Calculated properties

When the lithium tantalum niobium oxide LiTa₂NbO₈ [Cm, monoclinic] is calculated with DFT-r2SCAN, the highest zone-centre vibration of the computed cell is 967.9 cm⁻¹ and the energy of mixing from LiNb3O8 and LiTa3O8 in the Cm structure is 8.541 meV/atom.
We ran DFT-HSE06 on K2GeAs2 [Ibam] and found that its highest zone-centre vibration of the computed cell is 278.0 cm⁻¹.
We ran SevenNet-l3i5 (machine-learned potential) on the tantalum molybdenum tungsten nitride TaMo₂WN₂ [P4mm, tetragonal] and found that its highest zone-centre vibration of the computed cell is 582.0 cm⁻¹.
We ran DFT-r2SCAN on Cu5AuAs2 [I4/mmm] and found that its highest zone-centre vibration of the computed cell is 335.1 cm⁻¹.
We ran DFT-HSE06 on the barium strontium nickel oxide BaSr₂NiO₄ [C2/c, monoclinic] and found that its highest zone-centre vibration of the computed cell is 625.4 cm⁻¹, its largest spin moment on one atom is 1.510 μB and its energy of mixing from Ba3NiO4 and Sr3NiO4 in the R-3c structure is 18.06 meV/atom.
We ran SevenNet-0 (machine-learned potential) on ordered Ta₀.₅Nb₀.₅Au₄ [Cmmm, orthorhombic] (remark: doubtful: it relaxed to a cell whose proportions differ from the given one's by over 8%) and found that its highest zone-centre vibration of the computed cell is 177.8 cm⁻¹ and its energy of mixing from TaAu4 and NbAu4 in the I4/mmm structure is -0.849 meV/atom.
We ran DFT-r2SCAN on the potassium lanthanum sulfide KLaS₂ [R-3m, rhombohedral] and found that its highest zone-centre vibration of the computed cell is 247.8 cm⁻¹.
When Sr2CaZn2P4 [C2/m] is calculated with DFT-r2SCAN, the highest zone-centre vibration of the computed cell is 405.5 cm⁻¹ and the energy of mixing from Sr3Zn2P4 and Ca3Zn2P4 in the C2/m structure is -10.86 meV/atom.
When cubic antiperovskite Ca₃SiO is calculated with DFT-HSE06, the highest zone-centre vibration of the computed cell is 394.2 cm⁻¹.
When the cesium vanadium nitride CsVN₂ [Fd-3m, cubic] is calculated with DFT-r2SCAN, the highest zone-centre vibration of the computed cell is 1036 cm⁻¹.
When the barium aluminum indium oxide BaAlInO₄ [P6₃, hexagonal] is calculated with DFT-PBEsol, the highest zone-centre vibration of the computed cell is 910.1 cm⁻¹.
When Ag1 Mg1 O6 S1 Se1 [Cm, monoclinic] is calculated with SevenNet-l3i5 (machine-learned potential), the highest zone-centre vibration of the computed cell is 1029 cm⁻¹.
When the copper tin antimonide CuSnSb [F-43m, cubic] is calculated with SevenNet-0 (machine-learned potential), the highest zone-centre vibration of the computed cell is 100.8 cm⁻¹.
We ran PET-MAD-S 1.6 (machine-learned potential) on GeS2 [P21] and found that its highest zone-centre vibration of the computed cell is 435.6 cm⁻¹.
We ran r2SCAN+D3(BJ) on ZrTiSe5S [Pm] and found that its highest zone-centre vibration of the computed cell is 444.2 cm⁻¹ and its energy of mixing from ZrTiS6 and ZrTiSe6 in the Pm structure is 10.38 meV/atom.
We ran PET-OMat-S (machine-learned potential) on the manganese chromium selenide MnCr₂Se₄ [P-1, triclinic] (-2% biaxial strain in the (001) plane) (remark: doubtful) and found that its highest zone-centre vibration of the computed cell is 267.1 cm⁻¹, its energy relative to the unstrained cell is 5.398 meV/atom and its mean in-plane stress, positive in tension is -2.141 GPa.
When the yttrium indium scandium telluride Y₃InSc₄Te₄ [I4mm, tetragonal] is calculated with PET-OMAD-S (machine-learned potential), the highest zone-centre vibration of the computed cell is 273.0 cm⁻¹.
We ran r2SCAN+D3(BJ) on FeAs2O [Pmc21] (-3.6% uniaxial strain along [100], other dimensions held) and found that its highest zone-centre vibration of the computed cell is 586.9 cm⁻¹, its largest spin moment on one atom is 3.135 μB and its uniaxial stress, positive in tension is -5.656 GPa.
We ran DFT-r2SCAN on ordered InSb₀.₂₅P₀.₇₅ [Cm, monoclinic] and found that its highest zone-centre vibration of the computed cell is 311.5 cm⁻¹ and its energy of mixing from InSb and InP in the P63mc structure is 46.35 meV/atom.
We ran DFT-r2SCAN on Bi3 O8 Sb1 [P-1, triclinic] and found that its highest zone-centre vibration of the computed cell is 726.5 cm⁻¹ and its energy of mixing from BiO2 and SbO2 in the C2/c structure is -106.1 meV/atom.
We ran DFT-r2SCAN on Al1 Ga1 Mg1 S1 Se2 Te1 [P1, triclinic] and found that its highest zone-centre vibration of the computed cell is 412.3 cm⁻¹ and its energy of mixing from MgGaAlSe3Te and MgGaAlS3Te in the P1 structure is 1.995 meV/atom.
When Ac1 As2 N2 P1 Zn2 [Fmm2, orthorhombic] is calculated with PET-OMat-S (machine-learned potential), the highest zone-centre vibration of the computed cell is 932.4 cm⁻¹.
We ran PET-OMat-S+D3(BJ) (machine-learned potential) on Ga1 I1 Te1 [P-1, triclinic] and found that its highest zone-centre vibration of the computed cell is 246.8 cm⁻¹.
We ran MACE-MPA-0 (machine-learned potential) on Sr2IrCd [Cm] and found that its highest zone-centre vibration of the computed cell is 174.8 cm⁻¹.